Relaxed structures from a DFT study of interstitial Cu at the Sb core of the 30° Shockley partial in GaSb (F-43m)

They can include metastable forms and reference structures, such as a clean host or a free molecule. Learned potentials proposed many of the starting structures, and made any amorphous part.

The defect in the dipole's cell (CuGa288Sb288), relaxed in r2SCAN:
577
Lattice="23.1983 -21.2788 1.0439 21.9976 21.2788 -0.9209 0 0 17.3492" pbc="T T T"
Sb 13.519 10.179 -0.39
Ga 16.043 11.053 -0.251
Ga 31.081 11.09 -0.315
Sb 18.602 6.635 -0.201
Sb 26.133 6.63 -0.166
Ga 21.113 7.512 -0.166
Ga 28.628 7.516 -0.223
Sb 21.088 10.17 -0.179
Sb 28.598 10.17 -0.229
Ga 23.595 11.053 -0.174
Sb 16.07 13.718 -0.22
Ga 26.105 14.603 -0.167
Ga 18.662 3.978 -0.13
Ga 26.203 3.976 -0.107
Sb 23.603 13.711 -0.135
Ga 18.592 14.595 -0.146
Sb 18.657 17.253 -0.054
Sb 26.149 17.261 -0.082
Ga 16.349 0.438 0.035
Ga 21.178 18.152 -0.025
Sb 13.878 -0.468 0.122
Ga 23.832 0.434 0.05
Ga 14.009 -3.12 0.289
Ga 29.067 -3.096 0.263
Sb 31.695 -7.506 0.433
Sb 34.227 -3.88 0.433
Ga 11.583 -6.696 0.473
Ga 34.211 -6.566 0.534
Sb 11.553 -4.06 0.498
Sb 9.081 -7.554 0.64
Ga 6.65 -3.113 0.78
Ga 36.772 -3.039 0.93
Sb 6.774 -0.441 0.949
Ga 4.301 0.456 1.022
Sb 44.576 -0.459 1.195
Ga 42.106 0.447 1.258
Sb 4.579 3.11 1.305
Sb 36.932 -0.394 1.413
Ga 7.135 3.972 1.379
Sb 7.19 6.639 1.48
Ga 37.318 4.055 1.625
Sb 37.358 6.693 1.662
Ga 9.726 7.492 1.686
Sb 12.343 3.031 1.837
Sb 34.832 3.221 1.827
Ga 32.363 7.576 1.798
Sb 32.342 10.215 1.824
Ga 12.257 11.094 1.751
Ga 14.849 3.964 1.946
Sb 14.807 6.628 1.861
Sb 29.889 6.642 1.935
Sb 17.311 10.174 1.931
Ga 27.341 11.041 1.95
Ga 29.949 3.985 2.004
Sb 22.372 6.625 2.011
Ga 17.324 7.512 1.953
Ga 24.873 7.505 2.003
Sb 24.842 10.16 1.992
Ga 19.826 11.053 1.986
Sb 19.843 13.713 2.026
Sb 27.332 13.691 1.987
Ga 22.355 14.6 2.043
Sb 32.52 -0.437 2.128
Sb 19.937 3.091 2.061
Sb 27.465 3.091 2.064
Ga 22.439 3.969 2.074
Sb 22.41 17.258 2.135
Ga 24.92 18.159 2.111
Sb 25.134 -0.453 2.207
Ga 20.067 0.438 2.222
Ga 27.625 0.437 2.166
Sb 10.272 -0.675 2.271
Sb 17.572 -0.446 2.252
Ga 12.639 0.413 2.297
Sb 20.262 -18.166 2.386
Ga 22.767 -17.267 2.351
Sb 22.837 -14.611 2.434
Ga 25.349 -13.724 2.445
Ga 22.834 -6.641 2.439
Sb 22.772 -3.986 2.366
Ga 17.737 -3.098 2.385
Ga 25.275 -3.106 2.372
Ga 17.852 -13.706 2.496
Sb 17.857 -11.056 2.52
Sb 25.374 -11.066 2.475
Ga 20.355 -10.175 2.474
Ga 27.89 -10.19 2.521
Sb 20.332 -7.522 2.453
Sb 27.882 -7.53 2.492
Ga 15.306 -6.648 2.527
Sb 15.253 -3.995 2.467
Sb 30.355 -3.981 2.475
Ga 32.863 -3.054 2.529
Ga 12.842 -10.183 2.644
Ga 30.397 -6.642 2.574
Sb 32.945 -11.104 2.683
Sb 12.814 -7.533 2.657
Sb 35.477 -7.504 2.738
Ga 10.333 -3.236 2.735
Ga 34.807 0.708 2.663
Ga 7.825 -6.708 2.836
Sb 7.841 -4.072 2.913
Ga 38.009 -6.656 2.981
Sb 38.063 -3.994 3.073
Ga 40.611 -3.13 3.167
Sb 3.079 -0.45 3.2
Ga 8.077 0.456 3.156
Ga 0.597 0.453 3.278
Sb 40.879 -0.474 3.408
Ga 38.414 0.391 3.514
Sb 8.413 3.081 3.564
Sb 38.54 3.082 3.736
Ga 36.11 7.575 3.841
Ga 10.988 3.882 3.927
Sb 10.993 6.573 3.895
Sb 13.517 10.178 3.949
Ga 33.628 4.176 3.986
Sb 33.591 6.784 3.979
Ga 13.512 7.497 4.002
Ga 31.095 11.058 4.024
Sb 18.596 6.628 4.138
Ga 28.635 7.52 4.111
Sb 28.599 10.17 4.109
Ga 16.039 11.059 4.088
Sb 16.06 13.727 4.121
Sb 16.147 3.081 4.155
Sb 31.211 3.095 4.156
Ga 18.658 3.97 4.211
Ga 26.204 3.97 4.227
Sb 26.141 6.626 4.168
Ga 21.107 7.507 4.172
Sb 21.086 10.165 4.157
Ga 23.592 11.049 4.164
Sb 23.602 13.708 4.202
Ga 18.584 14.596 4.197
Ga 26.106 14.596 4.173
Ga 31.28 0.412 4.307
Sb 23.712 3.087 4.251
Sb 18.641 17.256 4.297
Sb 26.149 17.255 4.258
Ga 21.162 18.153 4.316
Sb 28.811 -0.455 4.386
Sb 21.38 -0.449 4.378
Ga 16.302 0.433 4.424
Ga 23.869 0.434 4.363
Sb 24.004 -18.162 4.512
Ga 26.53 -17.267 4.524
Sb 19.013 -3.988 4.549
Ga 21.505 -3.102 4.521
Sb 13.81 -0.475 4.538
Ga 19.021 -17.272 4.571
Sb 19.088 -14.615 4.646
Sb 26.602 -14.608 4.615
Ga 21.588 -13.725 4.609
Sb 21.605 -11.067 4.638
Ga 24.111 -10.184 4.639
Sb 24.095 -7.527 4.616
Ga 26.605 -6.652 4.645
Ga 19.074 -6.641 4.62
Sb 26.548 -3.996 4.563
Ga 14.008 -3.124 4.649
Ga 29.054 -3.1 4.606
Ga 29.129 -13.732 4.682
Sb 29.161 -11.065 4.704
Ga 16.605 -10.177 4.697
Sb 16.58 -7.528 4.679
Sb 14.113 -11.068 4.78
Ga 31.687 -10.183 4.825
Sb 31.699 -7.505 4.768
Sb 34.245 -3.882 4.767
Ga 11.567 -6.683 4.864
Ga 34.219 -6.568 4.868
Sb 11.544 -4.035 4.916
Sb 9.078 -7.576 4.983
Ga 6.658 -3.141 5.121
Ga 36.812 -3.082 5.245
Ga 34.891 0.703 5.175
Sb 6.834 -0.473 5.297
Ga 4.361 0.458 5.373
Sb 44.517 -0.456 5.548
Ga 42.036 0.448 5.634
Sb 4.586 3.115 5.644
Sb 37.171 -0.464 5.696
Ga 7.131 3.993 5.718
Sb 7.188 6.653 5.819
Ga 37.343 4.062 5.913
Sb 37.366 6.698 5.983
Ga 9.724 7.498 6.025
Sb 34.873 3.201 6.076
Ga 12.256 11.097 6.089
Sb 12.315 3.016 6.186
Sb 14.796 6.613 6.201
Ga 32.356 7.577 6.185
Sb 32.342 10.212 6.188
Ga 14.841 3.943 6.288
Ga 29.94 3.986 6.303
Sb 22.377 6.626 6.346
Sb 29.882 6.641 6.275
Ga 17.316 7.502 6.29
Ga 24.878 7.505 6.335
Sb 17.306 10.165 6.266
Sb 24.842 10.159 6.328
Ga 19.823 11.044 6.322
Ga 27.341 11.036 6.29
Sb 27.328 13.687 6.33
Sb 32.743 -0.379 6.412
Sb 19.949 3.091 6.395
Sb 27.458 3.089 6.403
Ga 22.448 3.971 6.41
Sb 19.842 13.704 6.36
Ga 22.352 14.593 6.378
Ga 24.912 18.156 6.444
Ga 20.131 0.441 6.533
Ga 27.578 0.435 6.543
Sb 22.406 17.252 6.465
Sb 17.656 -0.458 6.552
Sb 25.102 -0.458 6.563
Sb 20.249 -18.165 6.728
Ga 22.758 -17.266 6.692
Sb 22.77 -3.989 6.703
Ga 17.764 -3.111 6.717
Ga 25.271 -3.11 6.71
Ga 12.561 0.404 6.747
Sb 22.832 -14.609 6.772
Ga 17.858 -13.705 6.825
Ga 25.345 -13.72 6.783
Sb 25.374 -11.061 6.812
Ga 20.357 -10.176 6.81
Sb 20.332 -7.523 6.79
Sb 27.891 -7.519 6.83
Ga 22.832 -6.643 6.777
Sb 15.285 -4.016 6.797
Sb 30.377 -3.958 6.807
Sb 17.859 -11.057 6.855
Ga 27.893 -10.182 6.862
Ga 15.328 -6.667 6.859
Ga 30.409 -6.625 6.908
Ga 32.891 -3.015 6.851
Sb 32.944 -11.1 7.022
Ga 12.859 -10.239 6.97
Sb 12.854 -7.606 6.969
Sb 35.471 -7.502 7.08
Ga 7.824 -6.721 7.176
Ga 10.312 -3.262 7.161
Ga 38.001 -6.652 7.331
Sb 7.819 -4.083 7.273
Sb 38.042 -3.987 7.439
Ga 40.584 -3.115 7.515
Sb 3.066 -0.452 7.506
Ga 7.936 0.469 7.54
Ga 0.602 0.459 7.581
Sb 10.294 -0.674 7.782
Sb 40.757 -0.45 7.793
Ga 38.271 0.486 7.944
Sb 8.391 3.086 7.903
Sb 38.507 3.146 8.086
Sb 10.985 6.576 8.235
Ga 36.118 7.546 8.18
Ga 10.979 3.887 8.276
Ga 33.641 4.008 8.299
Sb 33.628 6.663 8.306
Ga 13.509 7.497 8.341
Sb 13.515 10.176 8.285
Sb 28.595 10.16 8.448
Ga 16.04 11.05 8.423
Ga 31.079 11.071 8.364
Sb 16.171 3.083 8.489
Sb 31.175 3.12 8.484
Ga 18.673 3.98 8.543
Sb 18.605 6.635 8.473
Sb 26.133 6.627 8.508
Ga 21.115 7.511 8.508
Ga 28.627 7.508 8.452
Sb 21.086 10.168 8.495
Ga 23.593 11.048 8.502
Sb 16.066 13.715 8.454
Sb 23.594 13.706 8.542
Ga 18.588 14.593 8.528
Ga 26.095 14.592 8.512
Ga 31.402 0.477 8.554
Sb 23.714 3.086 8.591
Ga 26.205 3.974 8.566
Sb 26.122 17.248 8.598
Sb 18.649 17.252 8.619
Ga 21.168 18.152 8.647
Sb 21.371 -0.452 8.728
Sb 28.909 -0.446 8.686
Ga 16.458 0.443 8.718
Ga 23.851 0.433 8.715
Sb 24.005 -18.159 8.847
Sb 14.013 -0.488 8.808
Ga 19.015 -17.266 8.915
Ga 26.528 -17.261 8.86
Ga 21.583 -13.722 8.948
Sb 19.02 -3.995 8.891
Sb 26.556 -3.986 8.899
Ga 21.509 -3.105 8.861
Ga 29.066 -3.097 8.937
Sb 19.08 -14.608 8.986
Sb 26.601 -14.604 8.95
Ga 29.128 -13.733 9.026
Sb 21.606 -11.064 8.977
Sb 29.159 -11.066 9.045
Ga 16.603 -10.193 9.036
Ga 24.112 -10.18 8.977
Sb 16.583 -7.542 9.022
Sb 24.099 -7.523 8.953
Ga 19.075 -6.649 8.96
Ga 26.61 -6.644 8.981
Ga 14.041 -3.151 8.973
Sb 14.112 -11.092 9.127
Sb 31.693 -7.503 9.108
Sb 34.227 -3.877 9.107
Ga 31.684 -10.181 9.163
Ga 11.615 -6.828 9.173
Ga 34.211 -6.564 9.209
Sb 11.629 -4.216 9.202
Sb 9.081 -7.576 9.322
Ga 6.614 -3.127 9.463
Ga 36.772 -3.037 9.603
Sb 6.642 -0.452 9.64
Ga 4.205 0.481 9.73
Sb 44.557 -0.458 9.859
Ga 42.091 0.45 9.925
Sb 4.566 3.122 9.989
Sb 36.934 -0.392 10.086
Ga 7.131 3.975 10.074
Sb 7.183 6.641 10.164
Ga 37.318 4.054 10.302
Sb 37.358 6.691 10.341
Ga 9.72 7.495 10.368
Ga 12.256 11.095 10.426
Sb 12.365 3.037 10.504
Sb 34.832 3.22 10.503
Sb 14.813 6.631 10.534
Ga 32.363 7.566 10.474
Sb 32.346 10.203 10.502
Ga 14.871 3.969 10.619
Sb 29.888 6.636 10.611
Ga 17.329 7.515 10.627
Sb 17.311 10.175 10.606
Ga 27.345 11.044 10.625
Sb 10.361 -0.68 10.737
Sb 19.951 3.093 10.734
Sb 27.464 3.089 10.739
Ga 22.449 3.975 10.747
Ga 29.948 3.981 10.68
Sb 22.379 6.629 10.685
Ga 24.879 7.509 10.677
Sb 24.846 10.163 10.666
Ga 19.826 11.052 10.661
Sb 19.838 13.712 10.701
Sb 27.338 13.696 10.661
Ga 22.347 14.596 10.719
Sb 32.519 -0.436 10.805
Ga 27.624 0.435 10.843
Sb 22.393 17.254 10.809
Ga 24.897 18.155 10.787
Sb 17.67 -0.456 10.913
Sb 25.133 -0.453 10.886
Ga 12.748 0.426 10.933
Ga 20.138 0.444 10.89
Ga 22.759 -17.263 11.026
Sb 22.775 -3.986 11.044
Ga 25.277 -3.106 11.048
Sb 20.256 -18.165 11.06
Sb 22.832 -14.607 11.109
Ga 25.344 -13.721 11.12
Ga 20.356 -10.177 11.15
Sb 20.335 -7.523 11.131
Ga 22.835 -6.641 11.115
Sb 15.292 -4.018 11.14
Ga 17.77 -3.11 11.056
Ga 17.852 -13.709 11.172
Sb 17.858 -11.059 11.198
Sb 25.37 -11.063 11.15
Ga 27.887 -10.187 11.201
Sb 27.879 -7.527 11.17
Ga 15.331 -6.671 11.198
Sb 30.353 -3.979 11.151
Ga 32.862 -3.053 11.204
Ga 12.865 -10.249 11.322
Sb 12.862 -7.618 11.337
Ga 30.395 -6.64 11.25
Ga 10.361 -3.277 11.329
Ga 34.808 0.707 11.339
Sb 32.942 -11.101 11.36
Sb 35.476 -7.503 11.413
Ga 7.833 -6.697 11.511
Sb 7.847 -4.054 11.584
Ga 38.008 -6.656 11.656
Sb 38.062 -3.993 11.747
Ga 8.072 0.424 11.735
Ga 40.609 -3.129 11.842
Sb 3.001 -0.454 11.881
Ga 0.539 0.46 11.954
Sb 40.878 -0.474 12.084
Ga 38.413 0.392 12.191
Sb 8.444 3.049 12.227
Sb 38.538 3.083 12.414
Ga 36.115 7.565 12.528
Ga 11.016 3.875 12.607
Sb 10.998 6.568 12.565
Sb 13.518 10.179 12.622
Ga 33.628 4.175 12.663
Sb 33.592 6.782 12.657
Ga 13.516 7.5 12.675
Ga 31.096 11.062 12.695
Sb 16.169 3.092 12.828
Sb 31.21 3.094 12.833
Sb 18.606 6.637 12.811
Sb 26.142 6.628 12.843
Ga 21.115 7.513 12.846
Ga 28.636 7.521 12.786
Sb 21.09 10.17 12.831
Sb 28.601 10.172 12.783
Ga 16.039 11.06 12.762
Ga 23.595 11.053 12.838
Sb 16.059 13.728 12.796
Ga 26.105 14.6 12.844
Sb 23.713 3.089 12.929
Ga 18.673 3.981 12.882
Ga 26.204 3.972 12.903
Sb 23.603 13.711 12.875
Ga 18.583 14.597 12.873
Sb 26.147 17.257 12.923
Ga 16.399 0.446 13.045
Ga 23.876 0.436 13.048
Ga 31.278 0.411 12.985
Sb 18.638 17.256 12.973
Ga 21.157 18.153 12.995
Sb 13.94 -0.466 13.142
Sb 28.808 -0.454 13.065
Sb 21.389 -0.447 13.073
Sb 23.992 -18.159 13.189
Ga 19.018 -17.271 13.249
Ga 26.518 -17.258 13.205
Sb 19.021 -3.989 13.234
Sb 26.546 -3.994 13.242
Ga 21.512 -3.101 13.201
Sb 19.086 -14.613 13.324
Sb 26.596 -14.602 13.292
Ga 21.585 -13.723 13.287
Sb 21.603 -11.066 13.317
Ga 24.109 -10.183 13.316
Sb 24.093 -7.526 13.295
Ga 19.079 -6.642 13.3
Ga 26.603 -6.65 13.323
Ga 14.028 -3.123 13.294
Ga 29.052 -3.1 13.283
Ga 29.126 -13.733 13.366
Sb 29.16 -11.066 13.382
Ga 16.608 -10.179 13.377
Sb 16.586 -7.53 13.365
Sb 31.699 -7.504 13.444
Sb 34.245 -3.882 13.442
Sb 14.12 -11.08 13.479
Ga 31.685 -10.183 13.502
Ga 11.593 -6.716 13.491
Ga 34.219 -6.568 13.543
Sb 11.576 -4.077 13.523
Sb 9.089 -7.571 13.651
Ga 6.647 -3.116 13.787
Ga 36.813 -3.083 13.921
Sb 6.777 -0.445 13.924
Ga 34.893 0.702 13.852
Ga 4.309 0.464 14.017
Sb 44.503 -0.456 14.238
Ga 42.025 0.448 14.318
Sb 4.583 3.113 14.314
Sb 37.174 -0.465 14.373
Ga 7.147 3.955 14.388
Sb 7.194 6.628 14.488
Ga 37.343 4.061 14.596
Sb 10.238 -0.615 14.711
Sb 37.367 6.697 14.672
Ga 9.728 7.489 14.698
Sb 12.358 3.022 14.848
Sb 34.873 3.2 14.753
Ga 12.256 11.094 14.763
Sb 14.81 6.629 14.871
Ga 32.356 7.584 14.86
Sb 17.312 10.174 14.94
Sb 32.343 10.22 14.862
Ga 14.858 3.966 14.959
Ga 29.94 3.989 14.979
Sb 22.379 6.629 15.022
Sb 29.883 6.645 14.951
Ga 17.326 7.514 14.963
Ga 24.88 7.51 15.011
Sb 24.847 10.165 15.002
Ga 27.346 11.048 14.962
Ga 19.828 11.05 14.997
Sb 19.846 13.708 15.035
Sb 27.34 13.701 14.998
Sb 32.744 -0.379 15.087
Sb 19.947 3.095 15.073
Sb 27.458 3.091 15.08
Ga 22.447 3.974 15.086
Ga 22.356 14.597 15.053
Sb 22.413 17.255 15.14
Ga 24.921 18.158 15.115
Sb 25.098 -0.455 15.25
Sb 17.633 -0.448 15.242
Ga 20.114 0.443 15.221
Ga 27.575 0.436 15.224
Ga 12.604 0.386 15.274
Sb 20.246 -18.166 15.405
Ga 22.754 -17.265 15.37
Sb 22.831 -14.608 15.45
Sb 22.768 -3.986 15.386
Ga 17.754 -3.102 15.391
Ga 25.269 -3.107 15.389
Ga 17.858 -13.703 15.506
Ga 25.343 -13.719 15.461
Sb 17.858 -11.054 15.538
Sb 25.374 -11.06 15.488
Ga 20.356 -10.174 15.49
Ga 27.892 -10.181 15.538
Sb 20.329 -7.52 15.474
Sb 27.891 -7.518 15.505
Ga 15.32 -6.652 15.534
Ga 22.83 -6.641 15.456
Sb 15.272 -3.999 15.471
Sb 30.378 -3.958 15.482
Ga 32.891 -3.016 15.526
Ga 30.409 -6.625 15.583
Sb 32.945 -11.107 15.695
Ga 12.854 -10.211 15.653
Sb 12.839 -7.572 15.651
Ga 10.314 -3.123 15.695
Sb 35.471 -7.504 15.755
Ga 7.835 -6.691 15.84
Sb 7.845 -4.048 15.922
Ga 38.001 -6.653 16.007
Sb 38.043 -3.988 16.115
Ga 8.098 0.443 16.128
Ga 40.585 -3.117 16.193
Sb 3.076 -0.452 16.18
Ga 0.61 0.456 16.262
Sb 40.759 -0.453 16.478
Ga 38.273 0.483 16.624
Sb 8.425 3.067 16.572
Sb 38.509 3.141 16.764
Ga 10.999 3.878 16.935
Sb 10.997 6.57 16.904
Ga 36.112 7.565 16.861
Ga 33.642 4.013 16.974
Sb 33.627 6.67 16.981
Ga 13.514 7.5 17.012
Cu 9.924 -0.884 17.173
Ga 31.404 0.479 17.229
Sb 16.157 3.088 17.165
Sb 31.176 3.122 17.158
Sb 23.71 3.088 17.268
Sb 21.344 -0.448 17.42
Sb 28.913 -0.445 17.362
Sb 24.01 -18.161 17.519
Ga 26.534 -17.263 17.534
Ga 21.496 -3.101 17.54
Ga 19.016 -17.267 17.593
Sb 26.604 -14.606 17.624
Ga 21.584 -13.723 17.626
Sb 24.1 -7.523 17.629
Ga 19.063 -6.639 17.639
Sb 19.002 -3.984 17.573
Sb 26.557 -3.986 17.575
Sb 19.082 -14.609 17.663
Ga 29.134 -13.741 17.691
Sb 21.607 -11.065 17.653
Sb 29.163 -11.072 17.715
Ga 16.596 -10.178 17.714
Ga 24.113 -10.18 17.653
Sb 16.567 -7.526 17.703
Ga 26.611 -6.644 17.657
Sb 14.101 -11.066 17.813
Ga 31.686 -10.186 17.836
